| Compound | System | Method | Remark | Result |
|---|---|---|---|---|
| an isolated pair of neutral C and F atoms | lowest electronic state found, classical scattering by the repulsive part of the potential, C striking F at rest, by laboratory energy | scalar-relativistic r2SCAN | not checked against measurements | nuclear stopping cross section (at 163 eV) 90.8 eV Å²; nuclear stopping cross section (at 490 eV) 153 eV Å²; nuclear stopping cross section (at 1632 eV) 200 eV Å²; nuclear stopping cross section (at 4897 eV) 198 eV Å² |
| C–O pair (neutral atoms, isolated) | stationary C atom bombarded by O at the stated lab energy, classical treatment, repulsive wall only, lowest state found | scalar-relativistic r2SCAN | not checked against measurements | nuclear stopping cross section (at 233 eV) 126 eV Å²; nuclear stopping cross section (at 700 eV) 214 eV Å²; nuclear stopping cross section (at 2332 eV) 263 eV Å²; nuclear stopping cross section (at 6996 eV) 260 eV Å² |
| Te–Pt pair (neutral atoms, isolated) | stationary Pt atom bombarded by Te at the stated lab energy, classical treatment, repulsive wall only, lowest state found | scalar-relativistic r2SCAN | not checked against measurements | nuclear stopping cross section (at 165 eV) 450 eV Å²; nuclear stopping cross section (at 496 eV) 905 eV Å²; nuclear stopping cross section (at 1654 eV) 1750 eV Å²; nuclear stopping cross section (at 4962 eV) 2960 eV Å² |
| Ti–Co pair (neutral atoms, isolated) | stationary Ti atom bombarded by Co at the stated lab energy, classical treatment, repulsive wall only, lowest state found | scalar-relativistic r2SCAN | not checked against measurements | nuclear stopping cross section (at 223 eV) 314 eV Å²; nuclear stopping cross section (at 669 eV) 592 eV Å²; nuclear stopping cross section (at 2231 eV) 1100 eV Å²; nuclear stopping cross section (at 6694 eV) 1680 eV Å² |
| P–In pair (neutral atoms, isolated) | stationary In atom bombarded by P at the stated lab energy, classical treatment, repulsive wall only, lowest state found | scalar-relativistic r2SCAN | not checked against measurements | nuclear stopping cross section (at 127 eV) 164 eV Å²; nuclear stopping cross section (at 381 eV) 302 eV Å²; nuclear stopping cross section (at 1270 eV) 532 eV Å²; nuclear stopping cross section (at 3809 eV) 765 eV Å² |
| Cu–Bi pair (neutral atoms, isolated) | stationary Bi atom bombarded by Cu at the stated lab energy, classical treatment, repulsive wall only, lowest state found | scalar-relativistic r2SCAN | not checked against measurements | nuclear stopping cross section (at 130 eV) 221 eV Å²; nuclear stopping cross section (at 391 eV) 433 eV Å²; nuclear stopping cross section (at 1304 eV) 813 eV Å²; nuclear stopping cross section (at 3912 eV) 1350 eV Å² |
| an isolated pair of neutral C and Hg atoms | lowest electronic state found, classical scattering by the repulsive part of the potential, C striking Hg at rest, by laboratory energy | scalar-relativistic r2SCAN | not checked against measurements | nuclear stopping cross section (at 106 eV) 32.1 eV Å²; nuclear stopping cross section (at 318 eV) 57.5 eV Å²; nuclear stopping cross section (at 1060 eV) 96.7 eV Å²; nuclear stopping cross section (at 3180 eV) 135 eV Å² |
| Ne–Rb pair (neutral atoms, isolated) | stationary Ne atom bombarded by Rb at the stated lab energy, classical treatment, repulsive wall only, lowest state found | scalar-relativistic r2SCAN | not checked against measurements | nuclear stopping cross section (at 524 eV) 506 eV Å²; nuclear stopping cross section (at 1571 eV) 862 eV Å²; nuclear stopping cross section (at 5235 eV) 1410 eV Å²; nuclear stopping cross section (at 15706 eV) 1890 eV Å² |
| Rh–Cs pair (neutral atoms, isolated) | stationary Rh atom bombarded by Cs at the stated lab energy, classical treatment, repulsive wall only, lowest state found | scalar-relativistic r2SCAN | not checked against measurements | nuclear stopping cross section (at 229 eV) 592 eV Å²; nuclear stopping cross section (at 687 eV) 1190 eV Å²; nuclear stopping cross section (at 2292 eV) 2260 eV Å²; nuclear stopping cross section (at 6875 eV) 3680 eV Å² |
| an isolated pair of neutral P and V atoms | lowest electronic state found, classical scattering by the repulsive part of the potential, V striking P at rest, by laboratory energy | scalar-relativistic r2SCAN | not checked against measurements | nuclear stopping cross section (at 264 eV) 384 eV Å²; nuclear stopping cross section (at 793 eV) 692 eV Å²; nuclear stopping cross section (at 2645 eV) 1070 eV Å²; nuclear stopping cross section (at 7934 eV) 1430 eV Å² |
| F–Ta pair (neutral atoms, isolated) | stationary Ta atom bombarded by F at the stated lab energy, classical treatment, repulsive wall only, lowest state found | scalar-relativistic r2SCAN | not checked against measurements | nuclear stopping cross section (at 110 eV) 54.9 eV Å²; nuclear stopping cross section (at 331 eV) 103 eV Å²; nuclear stopping cross section (at 1105 eV) 183 eV Å²; nuclear stopping cross section (at 3315 eV) 271 eV Å² |
| Te–Ir pair (neutral atoms, isolated) | stationary Ir atom bombarded by Te at the stated lab energy, classical treatment, repulsive wall only, lowest state found | scalar-relativistic r2SCAN | not checked against measurements | nuclear stopping cross section (at 166 eV) 453 eV Å²; nuclear stopping cross section (at 499 eV) 905 eV Å²; nuclear stopping cross section (at 1664 eV) 1750 eV Å²; nuclear stopping cross section (at 4991 eV) 2950 eV Å² |
| an isolated pair of neutral N and Rh atoms | lowest electronic state found, classical scattering by the repulsive part of the potential, Rh striking N at rest, by laboratory energy | scalar-relativistic r2SCAN | not checked against measurements | nuclear stopping cross section (at 835 eV) 416 eV Å²; nuclear stopping cross section (at 2504 eV) 786 eV Å²; nuclear stopping cross section (at 8347 eV) 1340 eV Å²; nuclear stopping cross section (at 25040 eV) 1800 eV Å² |
| Ca–In pair (neutral atoms, isolated) | stationary Ca atom bombarded by In at the stated lab energy, classical treatment, repulsive wall only, lowest state found | scalar-relativistic r2SCAN | not checked against measurements | nuclear stopping cross section (at 386 eV) 675 eV Å²; nuclear stopping cross section (at 1159 eV) 1190 eV Å²; nuclear stopping cross section (at 3865 eV) 2080 eV Å²; nuclear stopping cross section (at 11595 eV) 3110 eV Å² |
| As–Ba pair (neutral atoms, isolated) | stationary Ba atom bombarded by As at the stated lab energy, classical treatment, repulsive wall only, lowest state found | scalar-relativistic r2SCAN | not checked against measurements | nuclear stopping cross section (at 155 eV) 373 eV Å²; nuclear stopping cross section (at 464 eV) 685 eV Å²; nuclear stopping cross section (at 1546 eV) 1240 eV Å²; nuclear stopping cross section (at 4637 eV) 1950 eV Å² |
| K–La pair (neutral atoms, isolated) | stationary K atom bombarded by La at the stated lab energy, classical treatment, repulsive wall only, lowest state found | scalar-relativistic r2SCAN | not checked against measurements | nuclear stopping cross section (at 455 eV) 771 eV Å²; nuclear stopping cross section (at 1366 eV) 1360 eV Å²; nuclear stopping cross section (at 4553 eV) 2260 eV Å²; nuclear stopping cross section (at 13658 eV) 3380 eV Å² |
| O–Hg pair (neutral atoms, isolated) | stationary Hg atom bombarded by O at the stated lab energy, classical treatment, repulsive wall only, lowest state found | scalar-relativistic r2SCAN | not checked against measurements | nuclear stopping cross section (at 108 eV) 46.1 eV Å²; nuclear stopping cross section (at 324 eV) 84.5 eV Å²; nuclear stopping cross section (at 1080 eV) 146 eV Å²; nuclear stopping cross section (at 3239 eV) 213 eV Å² |
| Al–Sb pair (neutral atoms, isolated) | stationary Sb atom bombarded by Al at the stated lab energy, classical treatment, repulsive wall only, lowest state found | scalar-relativistic r2SCAN | not checked against measurements | nuclear stopping cross section (at 122 eV) 140 eV Å²; nuclear stopping cross section (at 366 eV) 254 eV Å²; nuclear stopping cross section (at 1222 eV) 434 eV Å² |
| Ti–Ta pair (neutral atoms, isolated) | stationary Ta atom bombarded by Ti at the stated lab energy, classical treatment, repulsive wall only, lowest state found | scalar-relativistic r2SCAN | not checked against measurements | nuclear stopping cross section (at 126 eV) 165 eV Å²; nuclear stopping cross section (at 379 eV) 323 eV Å²; nuclear stopping cross section (at 1265 eV) 614 eV Å²; nuclear stopping cross section (at 3794 eV) 987 eV Å² |
| an isolated pair of neutral Zr and Mo atoms | lowest electronic state found, classical scattering by the repulsive part of the potential, Zr striking Mo at rest, by laboratory energy | scalar-relativistic r2SCAN | not checked against measurements | nuclear stopping cross section (at 195 eV) 435 eV Å²; nuclear stopping cross section (at 585 eV) 875 eV Å²; nuclear stopping cross section (at 1951 eV) 1670 eV Å²; nuclear stopping cross section (at 5852 eV) 2610 eV Å² |
| H–Ni pair (neutral atoms, isolated) | stationary H atom bombarded by Ni at the stated lab energy, classical treatment, repulsive wall only, lowest state found | scalar-relativistic r2SCAN | not checked against measurements | nuclear stopping cross section (at 5923 eV) 141 eV Å²; nuclear stopping cross section (at 17768 eV) 202 eV Å²; nuclear stopping cross section (at 59228 eV) 243 eV Å²; nuclear stopping cross section (at 177683 eV) 217 eV Å² |
| Se–Ir pair (neutral atoms, isolated) | stationary Se atom bombarded by Ir at the stated lab energy, classical treatment, repulsive wall only, lowest state found | scalar-relativistic r2SCAN | not checked against measurements | nuclear stopping cross section (at 343 eV) 668 eV Å²; nuclear stopping cross section (at 1030 eV) 1330 eV Å²; nuclear stopping cross section (at 3434 eV) 2530 eV Å²; nuclear stopping cross section (at 10302 eV) 4210 eV Å² |
| C–Pt pair (neutral atoms, isolated) | stationary Pt atom bombarded by C at the stated lab energy, classical treatment, repulsive wall only, lowest state found | scalar-relativistic r2SCAN | not checked against measurements | nuclear stopping cross section (at 106 eV) 29.8 eV Å²; nuclear stopping cross section (at 318 eV) 56.2 eV Å²; nuclear stopping cross section (at 1062 eV) 95.7 eV Å²; nuclear stopping cross section (at 3185 eV) 134 eV Å² |
| O–Ar pair (neutral atoms, isolated) | stationary Ar atom bombarded by O at the stated lab energy, classical treatment, repulsive wall only, lowest state found | scalar-relativistic r2SCAN | not checked against measurements | nuclear stopping cross section (at 140 eV) 117 eV Å²; nuclear stopping cross section (at 420 eV) 208 eV Å²; nuclear stopping cross section (at 1400 eV) 302 eV Å²; nuclear stopping cross section (at 4201 eV) 359 eV Å² |
| Mg–W pair (neutral atoms, isolated) | stationary W atom bombarded by Mg at the stated lab energy, classical treatment, repulsive wall only, lowest state found | scalar-relativistic r2SCAN | not checked against measurements | nuclear stopping cross section (at 113 eV) 89.7 eV Å²; nuclear stopping cross section (at 340 eV) 158 eV Å²; nuclear stopping cross section (at 1132 eV) 268 eV Å²; nuclear stopping cross section (at 3397 eV) 406 eV Å² |
| an isolated pair of neutral H and Hg atoms | lowest electronic state found, classical scattering by the repulsive part of the potential, H striking Hg at rest, by laboratory energy | scalar-relativistic r2SCAN | not checked against measurements | nuclear stopping cross section (at 101 eV) 1.23 eV Å²; nuclear stopping cross section (at 302 eV) 1.84 eV Å²; nuclear stopping cross section (at 1005 eV) 2.39 eV Å²; nuclear stopping cross section (at 3015 eV) 2.63 eV Å² |
| Si–Hf pair (neutral atoms, isolated) | stationary Si atom bombarded by Hf at the stated lab energy, classical treatment, repulsive wall only, lowest state found | scalar-relativistic r2SCAN | not checked against measurements | nuclear stopping cross section (at 736 eV) 678 eV Å²; nuclear stopping cross section (at 2207 eV) 1240 eV Å²; nuclear stopping cross section (at 7355 eV) 2120 eV Å²; nuclear stopping cross section (at 22066 eV) 3240 eV Å² |
| Na–As pair (neutral atoms, isolated) | stationary Na atom bombarded by As at the stated lab energy, classical treatment, repulsive wall only, lowest state found | scalar-relativistic r2SCAN | not checked against measurements | nuclear stopping cross section (at 426 eV) 444 eV Å²; nuclear stopping cross section (at 1278 eV) 790 eV Å²; nuclear stopping cross section (at 4259 eV) 1280 eV Å²; nuclear stopping cross section (at 12777 eV) 1750 eV Å² |
| an isolated pair of neutral Co and Se atoms | lowest electronic state found, classical scattering by the repulsive part of the potential, Co striking Se at rest, by laboratory energy | scalar-relativistic r2SCAN | not checked against measurements | nuclear stopping cross section (at 175 eV) 308 eV Å²; nuclear stopping cross section (at 524 eV) 592 eV Å²; nuclear stopping cross section (at 1746 eV) 1070 eV Å²; nuclear stopping cross section (at 5239 eV) 1620 eV Å² |
| Pd–Xe pair (neutral atoms, isolated) | stationary Xe atom bombarded by Pd at the stated lab energy, classical treatment, repulsive wall only, lowest state found | scalar-relativistic r2SCAN | not checked against measurements | nuclear stopping cross section (at 181 eV) 480 eV Å²; nuclear stopping cross section (at 543 eV) 954 eV Å²; nuclear stopping cross section (at 1811 eV) 1810 eV Å²; nuclear stopping cross section (at 5432 eV) 2940 eV Å² |
| an isolated pair of neutral P and Sb atoms | lowest electronic state found, classical scattering by the repulsive part of the potential, P striking Sb at rest, by laboratory energy | scalar-relativistic r2SCAN | not checked against measurements | nuclear stopping cross section (at 125 eV) 169 eV Å²; nuclear stopping cross section (at 376 eV) 301 eV Å²; nuclear stopping cross section (at 1254 eV) 523 eV Å² |
| an isolated pair of neutral Ge and Au atoms | lowest electronic state found, classical scattering by the repulsive part of the potential, Au striking Ge at rest, by laboratory energy | scalar-relativistic r2SCAN | not checked against measurements | nuclear stopping cross section (at 371 eV) 692 eV Å²; nuclear stopping cross section (at 1114 eV) 1370 eV Å²; nuclear stopping cross section (at 3712 eV) 2570 eV Å²; nuclear stopping cross section (at 11136 eV) 4290 eV Å² |